DFT results

At the AMSET without the carriers' screening of phonons (r2SCAN's bands fitted to HSE06's, with spin-orbit coupling) level, 2H-Te2W (temperature: 600, bands: hse06, carriers: electrons, doping: 19) shows an AMSET-calculated electron mobility μe at 600 K of 256 cm2/V·s, an electron mobility μe at 600 K along the second-highest-mobility axis (AMSET) of 294 cm2/V·s, a Fröhlich scattering fraction for electrons in the impurity-free crystal at 600 K of 76 %, an inverse electron lifetime due to polar phonons in the impurity-free crystal at 600 K of 10.2 per ps, an AMSET carrier mobility at an n-type doping level of 10¹⁹ cm⁻³ and T = 600 K of 133 cm2/V·s and an electrical conductivity at an electron concentration of 10¹⁹ cm⁻³ and 600 K (AMSET) of 212 S/cm. At the AMSET without the carriers' screening of phonons (r2SCAN's bands fitted to HSE06's, with spin-orbit coupling) level, ordered In0.5Ga0.5Te [R3m, rhombohedral] (temperature: 600, bands: hse06, carriers: electrons, doping: 19) shows an AMSET-calculated electron mobility μe at 600 K of 128 cm2/V·s, an electron mobility μe at 600 K along the second-highest-mobility axis (AMSET) of 129 cm2/V·s, a Fröhlich scattering fraction for electrons in the impurity-free crystal at 600 K of 89 %, an inverse electron lifetime due to polar phonons in the impurity-free crystal at 600 K of 47.3 per ps, an AMSET carrier mobility at an n-type doping level of 10¹⁹ cm⁻³ and T = 600 K of 96 cm2/V·s and an electrical conductivity at an electron concentration of 10¹⁹ cm⁻³ and 600 K (AMSET) of 154 S/cm. According to AMSET without the carriers' screening of phonons (r2SCAN's bands fitted to HSE06's, with spin-orbit coupling), GaSbTe [Pnma, orthorhombic] (temperature: 600, bands: hse06, carriers: electrons, doping: 19) has an AMSET-calculated electron mobility μe at 600 K of 137 cm2/V·s, an electron mobility μe at 600 K along the second-highest-mobility axis (AMSET) of 103 cm2/V·s, a Fröhlich scattering fraction for electrons in the impurity-free crystal at 600 K of 76 %, an inverse electron lifetime due to polar phonons in the impurity-free crystal at 600 K of 35.3 per ps, an AMSET carrier mobility at an n-type doping level of 10¹⁹ cm⁻³ and T = 600 K of 97 cm2/V·s and an electrical conductivity at an electron concentration of 10¹⁹ cm⁻³ and 600 K (AMSET) of 155 S/cm. At the AMSET without the carriers' screening of phonons (r2SCAN's bands fitted to HSE06's, with spin-orbit coupling) level, GaNaTe3 [Pnma, orthorhombic] (temperature: 600, bands: hse06, carriers: electrons, doping: 19) shows an AMSET-calculated electron mobility μe at 600 K of 25 cm2/V·s, an electron mobility μe at 600 K along the second-highest-mobility axis (AMSET) of 22 cm2/V·s, a Fröhlich scattering fraction for electrons in the impurity-free crystal at 600 K of 94 %, an inverse electron lifetime due to polar phonons in the impurity-free crystal at 600 K of 120.1 per ps, an AMSET carrier mobility at an n-type doping level of 10¹⁹ cm⁻³ and T = 600 K of 21 cm2/V·s and an electrical conductivity at an electron concentration of 10¹⁹ cm⁻³ and 600 K (AMSET) of 34 S/cm. At the AMSET without the carriers' screening of phonons (r2SCAN's bands fitted to HSE06's, with spin-orbit coupling) level, Au2CuSe4Ta [P-42m, tetragonal] (temperature: 600, bands: hse06, carriers: electrons, doping: 19) shows an AMSET-calculated electron mobility μe at 600 K of 123 cm2/V·s, an electron mobility μe at 600 K along the second-highest-mobility axis (AMSET) of 113 cm2/V·s, a Fröhlich scattering fraction for electrons in the impurity-free crystal at 600 K of 88 %, an inverse electron lifetime due to polar phonons in the impurity-free crystal at 600 K of 31.2 per ps, an AMSET carrier mobility at an n-type doping level of 10¹⁹ cm⁻³ and T = 600 K of 73 cm2/V·s and an electrical conductivity at an electron concentration of 10¹⁹ cm⁻³ and 600 K (AMSET) of 116 S/cm. According to AMSET without the carriers' screening of phonons (r2SCAN's bands fitted to HSE06's, with spin-orbit coupling), HgGa4P4Se [R3m] has an AMSET-calculated electron mobility μe at 600 K of 168 cm2/V·s, a peak n-type thermoelectric power factor S²σ at 600 K from AMSET of 34.6 μW/(cm K²), a S (AMSET, ne = 10¹⁹ cm⁻³, T = 600 K) of -235 uV/K, a maximum n-type thermoelectric figure of merit at 600 K for an assumed κL of 0.61, an electron mobility μe at 600 K along the second-highest-mobility axis (AMSET) of 175 cm2/V·s and an inverse electron lifetime due to polar phonons in the impurity-free crystal at 600 K of 55.4 per ps. According to AMSET without the carriers' screening of phonons (r2SCAN's bands fitted to HSE06's, with spin-orbit coupling), Th3P4-type As4Th3 (temperature: 600, bands: hse06, carriers: electrons, doping: 19) has an AMSET-calculated electron mobility μe at 600 K of 104 cm2/V·s, an electron mobility μe at 600 K along the second-highest-mobility axis (AMSET) of 104 cm2/V·s, a Fröhlich scattering fraction for electrons in the impurity-free crystal at 600 K of 98 %, an inverse electron lifetime due to polar phonons in the impurity-free crystal at 600 K of 47.2 per ps, an AMSET carrier mobility at an n-type doping level of 10¹⁹ cm⁻³ and T = 600 K of 95 cm2/V·s and an electrical conductivity at an electron concentration of 10¹⁹ cm⁻³ and 600 K (AMSET) of 153 S/cm. According to AMSET without the carriers' screening of phonons (r2SCAN's bands fitted to HSE06's, with spin-orbit coupling), Si2Te3 [C2, monoclinic] (temperature: 600, bands: hse06, carriers: electrons, doping: 19) has an AMSET-calculated electron mobility μe at 600 K of 44 cm2/V·s, an electron mobility μe at 600 K along the second-highest-mobility axis (AMSET) of 37 cm2/V·s, a Fröhlich scattering fraction for electrons in the impurity-free crystal at 600 K of 90 %, an inverse electron lifetime due to polar phonons in the impurity-free crystal at 600 K of 58.6 per ps, an AMSET carrier mobility at an n-type doping level of 10¹⁹ cm⁻³ and T = 600 K of 30 cm2/V·s and an electrical conductivity at an electron concentration of 10¹⁹ cm⁻³ and 600 K (AMSET) of 48 S/cm. At the AMSET, without screening, in r2SCAN with spin-orbit coupling level, Au3AsS3 [R3c] (temperature: 600, carriers: electrons, doping: 19) shows an AMSET-calculated electron mobility μe at 600 K of 101 cm2/V·s, a S (AMSET, ne = 10¹⁹ cm⁻³, T = 600 K) of -440 uV/K and a peak n-type thermoelectric power factor S²σ at 600 K from AMSET of 50.5 μW/(cm K²). At the AMSET without the carriers' screening of phonons (r2SCAN's bands fitted to HSE06's, with spin-orbit coupling) level, LaScTe3 [Pnma, orthorhombic] (temperature: 600, bands: hse06, carriers: electrons, doping: 19) shows an AMSET-calculated electron mobility μe at 600 K of 3 cm2/V·s, an electron mobility μe at 600 K along the second-highest-mobility axis (AMSET) of 3 cm2/V·s, a Fröhlich scattering fraction for electrons in the impurity-free crystal at 600 K of 96 %, an inverse electron lifetime due to polar phonons in the impurity-free crystal at 600 K of 336.3 per ps, an AMSET carrier mobility at an n-type doping level of 10¹⁹ cm⁻³ and T = 600 K of 3 cm2/V·s and an electrical conductivity at an electron concentration of 10¹⁹ cm⁻³ and 600 K (AMSET) of 4 S/cm. At the AMSET without the carriers' screening of phonons (r2SCAN's bands fitted to HSE06's, with spin-orbit coupling) level, Cu3Au3Ta2Te8 [R3m] (temperature: 600, bands: hse06, carriers: electrons, doping: 19) shows an AMSET-calculated electron mobility μe at 600 K of 15 cm2/V·s, an electron mobility μe at 600 K along the second-highest-mobility axis (AMSET) of 14 cm2/V·s, a Fröhlich scattering fraction for electrons in the impurity-free crystal at 600 K of 78 %, an inverse electron lifetime due to polar phonons in the impurity-free crystal at 600 K of 49.0 per ps, an AMSET carrier mobility at an n-type doping level of 10¹⁹ cm⁻³ and T = 600 K of 10 cm2/V·s and an electrical conductivity at an electron concentration of 10¹⁹ cm⁻³ and 600 K (AMSET) of 16 S/cm. At the AMSET without the carriers' screening of phonons (r2SCAN's bands fitted to HSE06's, with spin-orbit coupling) level, MgTe3Zn [Pnma, orthorhombic] (temperature: 600, bands: hse06, carriers: electrons, doping: 19) shows an AMSET-calculated electron mobility μe at 600 K of 28 cm2/V·s, an electron mobility μe at 600 K along the second-highest-mobility axis (AMSET) of 27 cm2/V·s, a Fröhlich scattering fraction for electrons in the impurity-free crystal at 600 K of 97 %, an inverse electron lifetime due to polar phonons in the impurity-free crystal at 600 K of 127.8 per ps, an AMSET carrier mobility at an n-type doping level of 10¹⁹ cm⁻³ and T = 600 K of 24 cm2/V·s and an electrical conductivity at an electron concentration of 10¹⁹ cm⁻³ and 600 K (AMSET) of 38 S/cm. According to AMSET without the carriers' screening of phonons (r2SCAN's bands fitted to HSE06's, with spin-orbit coupling), AgAlHg2Te4 [I-42m, tetragonal] (temperature: 600, bands: hse06, carriers: electrons, doping: 19) has an AMSET-calculated electron mobility μe at 600 K of 267 cm2/V·s, an electron mobility μe at 600 K along the second-highest-mobility axis (AMSET) of 272 cm2/V·s, a Fröhlich scattering fraction for electrons in the impurity-free crystal at 600 K of 96 %, an inverse electron lifetime due to polar phonons in the impurity-free crystal at 600 K of 68.2 per ps, an AMSET carrier mobility at an n-type doping level of 10¹⁹ cm⁻³ and T = 600 K of 187 cm2/V·s and an electrical conductivity at an electron concentration of 10¹⁹ cm⁻³ and 600 K (AMSET) of 299 S/cm. At the AMSET without the carriers' screening of phonons (r2SCAN's bands fitted to HSE06's, with spin-orbit coupling) level, ScSe3Si [R-3, rhombohedral] (temperature: 600, bands: hse06, carriers: electrons, doping: 19) shows an AMSET-calculated electron mobility μe at 600 K of 11 cm2/V·s, an electron mobility μe at 600 K along the second-highest-mobility axis (AMSET) of 17 cm2/V·s, a Fröhlich scattering fraction for electrons in the impurity-free crystal at 600 K of 98 %, an inverse electron lifetime due to polar phonons in the impurity-free crystal at 600 K of 174.9 per ps, an AMSET carrier mobility at an n-type doping level of 10¹⁹ cm⁻³ and T = 600 K of 9 cm2/V·s and an electrical conductivity at an electron concentration of 10¹⁹ cm⁻³ and 600 K (AMSET) of 14 S/cm. According to AMSET without the carriers' screening of phonons (r2SCAN's bands fitted to HSE06's, with spin-orbit coupling), InGeSe [R-3m] has an AMSET-calculated electron mobility μe at 600 K of 786 cm2/V·s, a S (AMSET, ne = 10¹⁹ cm⁻³, T = 600 K) of -110 uV/K, an electron mobility μe at 600 K along the second-highest-mobility axis (AMSET) of 785 cm2/V·s, an inverse electron lifetime due to polar phonons in the impurity-free crystal at 600 K of 22.7 per ps, a Fröhlich scattering fraction for electrons in the impurity-free crystal at 600 K of 94 % and an electrical conductivity at an electron concentration of 10¹⁹ cm⁻³ and 600 K (AMSET) of 657 S/cm. At the AMSET without the carriers' screening of phonons (r2SCAN's bands fitted to HSE06's, with spin-orbit coupling) level, Au2CuNbSe3Te [Cm, monoclinic] (temperature: 600, bands: hse06, carriers: electrons, doping: 19) shows an AMSET-calculated electron mobility μe at 600 K of 23 cm2/V·s, an electron mobility μe at 600 K along the second-highest-mobility axis (AMSET) of 20 cm2/V·s, a Fröhlich scattering fraction for electrons in the impurity-free crystal at 600 K of 76 %, an inverse electron lifetime due to polar phonons in the impurity-free crystal at 600 K of 44.9 per ps, an AMSET carrier mobility at an n-type doping level of 10¹⁹ cm⁻³ and T = 600 K of 15 cm2/V·s and an electrical conductivity at an electron concentration of 10¹⁹ cm⁻³ and 600 K (AMSET) of 24 S/cm. At the AMSET without the carriers' screening of phonons (r2SCAN's bands fitted to HSE06's, with spin-orbit coupling) level, GaInTe4Tl2 [P42/mcm, tetragonal] shows an AMSET-calculated electron mobility μe at 600 K of 20 cm2/V·s, a peak n-type thermoelectric power factor S²σ at 600 K from AMSET of 17.0 μW/(cm K²), a S (AMSET, ne = 10¹⁹ cm⁻³, T = 600 K) of -398 uV/K, a maximum n-type thermoelectric figure of merit at 600 K for an assumed κL of 0.61, an electron mobility μe at 600 K along the second-highest-mobility axis (AMSET) of 18 cm2/V·s and an inverse electron lifetime due to polar phonons in the impurity-free crystal at 600 K of 192.2 per ps. According to AMSET without the carriers' screening of phonons (r2SCAN's bands fitted to HSE06's, with spin-orbit coupling), BeCdP4Si2 [I-4, tetragonal] has an AMSET-calculated electron mobility μe at 600 K of 115 cm2/V·s, a peak n-type thermoelectric power factor S²σ at 600 K from AMSET of 43.3 μW/(cm K²), a S (AMSET, ne = 10¹⁹ cm⁻³, T = 600 K) of -409 uV/K, a maximum n-type thermoelectric figure of merit at 600 K for an assumed κL of 1.36, an electron mobility μe at 600 K along the second-highest-mobility axis (AMSET) of 100 cm2/V·s and an inverse electron lifetime due to polar phonons in the impurity-free crystal at 600 K of 27.6 per ps. At the AMSET without the carriers' screening of phonons (r2SCAN's bands fitted to HSE06's, with spin-orbit coupling) level, Bi3LuSr3 [P213, cubic] (temperature: 600, bands: hse06, carriers: electrons, doping: 19) shows an AMSET-calculated electron mobility μe at 600 K of 5 cm2/V·s, an electron mobility μe at 600 K along the second-highest-mobility axis (AMSET) of 5 cm2/V·s, a Fröhlich scattering fraction for electrons in the impurity-free crystal at 600 K of 96 %, an inverse electron lifetime due to polar phonons in the impurity-free crystal at 600 K of 262.1 per ps, an AMSET carrier mobility at an n-type doping level of 10¹⁹ cm⁻³ and T = 600 K of 5 cm2/V·s and an electrical conductivity at an electron concentration of 10¹⁹ cm⁻³ and 600 K (AMSET) of 8 S/cm. At the AMSET without the carriers' screening of phonons (r2SCAN's bands fitted to HSE06's, with spin-orbit coupling) level, BaMgHgSb2 [Pnma] (temperature: 600, bands: hse06, carriers: electrons, doping: 19) shows an AMSET-calculated electron mobility μe at 600 K of 51 cm2/V·s, an electron mobility μe at 600 K along the second-highest-mobility axis (AMSET) of 40 cm2/V·s, a Fröhlich scattering fraction for electrons in the impurity-free crystal at 600 K of 95 %, an inverse electron lifetime due to polar phonons in the impurity-free crystal at 600 K of 114.0 per ps, an AMSET carrier mobility at an n-type doping level of 10¹⁹ cm⁻³ and T = 600 K of 48 cm2/V·s and an electrical conductivity at an electron concentration of 10¹⁹ cm⁻³ and 600 K (AMSET) of 78 S/cm. At the AMSET without the carriers' screening of phonons (r2SCAN's bands fitted to HSE06's, with spin-orbit coupling) level, Ge2Te3 [P1, triclinic] shows an AMSET-calculated electron mobility μe at 600 K of 10 cm2/V·s, a peak n-type thermoelectric power factor S²σ at 600 K from AMSET of 6.8 μW/(cm K²), a S (AMSET, ne = 10¹⁹ cm⁻³, T = 600 K) of -442 uV/K, a maximum n-type thermoelectric figure of merit at 600 K for an assumed κL of 0.36, an electron mobility μe at 600 K along the second-highest-mobility axis (AMSET) of 8 cm2/V·s and an inverse electron lifetime due to polar phonons in the impurity-free crystal at 600 K of 114.7 per ps. According to AMSET without the carriers' screening of phonons (r2SCAN's bands fitted to HSE06's, with spin-orbit coupling), Bi4CuGeIr7Se8Te3 [R3, rhombohedral] (temperature: 600, bands: hse06, carriers: electrons, doping: 19) has an AMSET-calculated electron mobility μe at 600 K of 30 cm2/V·s, an electron mobility μe at 600 K along the second-highest-mobility axis (AMSET) of 27 cm2/V·s, a Fröhlich scattering fraction for electrons in the impurity-free crystal at 600 K of 98 %, an inverse electron lifetime due to polar phonons in the impurity-free crystal at 600 K of 88.5 per ps, an AMSET carrier mobility at an n-type doping level of 10¹⁹ cm⁻³ and T = 600 K of 27 cm2/V·s and an electrical conductivity at an electron concentration of 10¹⁹ cm⁻³ and 600 K (AMSET) of 43 S/cm. According to AMSET without the carriers' screening of phonons (r2SCAN's bands fitted to HSE06's, with spin-orbit coupling), MgCdSb2 [P21/c] (temperature: 600, bands: hse06, carriers: electrons, doping: 19) has an AMSET-calculated electron mobility μe at 600 K of 127 cm2/V·s, an electron mobility μe at 600 K along the second-highest-mobility axis (AMSET) of 124 cm2/V·s, a Fröhlich scattering fraction for electrons in the impurity-free crystal at 600 K of 95 %, an inverse electron lifetime due to polar phonons in the impurity-free crystal at 600 K of 49.4 per ps, an AMSET carrier mobility at an n-type doping level of 10¹⁹ cm⁻³ and T = 600 K of 111 cm2/V·s and an electrical conductivity at an electron concentration of 10¹⁹ cm⁻³ and 600 K (AMSET) of 178 S/cm. According to AMSET without the carriers' screening of phonons (r2SCAN's bands fitted to HSE06's, with spin-orbit coupling), ScSi2Te6Tl3 [P-31c, trigonal] (temperature: 600, bands: hse06, carriers: electrons, doping: 19) has an AMSET-calculated electron mobility μe at 600 K of 37 cm2/V·s, an electron mobility μe at 600 K along the second-highest-mobility axis (AMSET) of 40 cm2/V·s, a Fröhlich scattering fraction for electrons in the impurity-free crystal at 600 K of 99 %, an inverse electron lifetime due to polar phonons in the impurity-free crystal at 600 K of 134.3 per ps, an AMSET carrier mobility at an n-type doping level of 10¹⁹ cm⁻³ and T = 600 K of 33 cm2/V·s and an electrical conductivity at an electron concentration of 10¹⁹ cm⁻³ and 600 K (AMSET) of 53 S/cm.